Formula & Space group & Case & Method & Remark & Theoretical band gap [eV] & lab value \\
\hline
KBaHgSb & F-43m & - & HSE & doubtful: the k-points may have missed a band edge, or a crossing of bands & 1.40 & - \\
AlCTa$_{2}$ MAX phase & P6$_{3}$/mmc, no. 194 & - & HSE & - & 0.00 & band gap 0 eV (211 MAX phase, a metal, no gap) \\
AlBaZn$_{2}$ & R$\bar{3}$m, no. 166 & (11$\bar{2}$0)-oriented surface, 6.6 Å film & HSE12s & - & 0.00 & - \\
Au$_{4}$Li$_{3}$ & Immm, no. 71 & - & HSE & - & 0.00 & - \\
VAl12 & Im-3 & (001) surface, 7.5 Å film & HSE & - & 0.00 & - \\
MgRu$_{6}$V$_{5}$ & Immm, no. 71 & - & HSE & - & 0.00 & - \\
CuIn$_{3}$Ir$_{2}$Mg$_{3}$ & P$\bar{6}$2m, no. 189 & (10$\bar{1}$0)-oriented surface, 13.2 Å film & HSE & - & 0.00 & - \\
Ru$_{2}$WZn & P4/mmm, no. 123 & (110)-oriented surface, 4.3 Å film & HISS & - & 0.00 & - \\
As$_{2}$Rb$_{3}$ & C2/c, no. 15 & (110)-oriented surface, 18.9 Å film & HSE & - & 0.00 & - \\
Tl2CO3 & C2/m & (001) surface, 19.2 Å film & GGA-PBEsol & - & 2.74 & - \\
Sn2S3Se & C2/m & - & HSE06+D3 & - & 1.83 & - \\
NiPt$_{3}$ & Pmmm, no. 47 & (110)-oriented surface, 6.6 Å film & EV93 & - & 0.00 & - \\
TaB$_{2}$ (tantalum diboride) & I4$_{1}$/amd, no. 141 & (110)-oriented surface, 11.2 Å film & r²SCAN & - & 0.00 & bulk TaB2 (P6/mmm): band gap 0 eV (metallic, no gap) \\
Mg$_{2}$RhZr & I4/mmm, no. 139 & (100)-oriented surface, 6.4 Å film & HSE & - & 0.00 & - \\
Co$_{3}$Cu & P4/mmm, no. 123 & (110)-oriented surface, 8.7 Å film & GGA-PBEsol & - & 0.00 & - \\
As$_{2}$In$_{5}$P$_{2}$Sb & Cm, no. 8 & (010)-oriented surface, 4.3 Å film & HSE & - & 2.24 & - \\
Pb$_{8}$Te & - & (001) slab, about 10 Å thick, with Sn for the outermost Pb & HSE & - & 0.00 & - \\
FeCo3 & R-3m & (11-20) surface, 6.2 Å film & GGA-PBEsol & - & 0.00 & - \\
Cr$_{4}$V$_{5}$ & I4/mmm, no. 139 & (110)-oriented surface, 12.3 Å film & MGGAC & - & 0.00 & - \\
FrCdP & P4/nmm & (100) surface, 11.2 Å film & HSE & - & 0.70 & - \\
Al$_{4}$Si & I4/m, no. 87 & (100)-oriented surface, 12.5 Å film & r²SCAN & - & 0.00 & - \\
AuCu3-type Tl$_{3}$Y & Pm$\bar{3}$m, no. 221 & (111)-oriented surface, 10.8 Å film & sX-LDA & - & 0.00 & bulk Tl3Y (L1_2, Pm-3m): band gap 0 eV (a metal, no gap) \\
Sc3Ag2Ga4 & C2/m & (110) surface, 11.8 Å film & HISS & - & 0.00 & - \\
Ba$_{3}$OsP$_{6}$Rh$_{3}$Ru$_{2}$ & F222, no. 22 & - & HSEsol & - & 0.00 & - \\
AgGa$_{2}$Sc$_{2}$ & P4/mbm, no. 127 & (100)-oriented surface, 6.7 Å film & optB88-vdW & - & 0.00 & - \\
Co$_{2}$RbSe$_{2}$ & I4/mmm, no. 139 & (101)-oriented surface, 3.7 Å film & HISS & - & 0.00 & - \\
Cu$_{4}$La$_{4}$OS$_{7}$ & R3m, no. 160 & - & PBEsol0 & - & 3.25 & - \\
Hf2ZrC2N & P-3m1 & (11-20) surface, 6.5 Å film & r²SCAN & - & 0.00 & - \\
Fe$_{6}$Ge$_{6}$Mg & P6/mmm, no. 191 & (10$\bar{1}$1)-oriented surface, 3.8 Å film & r²SCAN & - & 0.00 & - \\
AuTa$_{5}$ & Cmmm, no. 65 & (100)-oriented surface, 3.4 Å film & r²SCAN & - & 0.00 & - \\
CaGeTa & P4/nmm, no. 129 & - & AM05 & - & 0.00 & - \\
Sc3As2 & Pnma & (010) surface, 3.9 Å film & GGA-PBEsol & - & 0.00 & - \\